DFT results

* HgFeAl4S8 (space group F-43m, #216), neutral Vac_{S} center (next to 3 Al and 1 Hg), 28-atom cell, from the pure elements: MACE-MPA-0 (machine-learned potential) formation energy 1.4 eV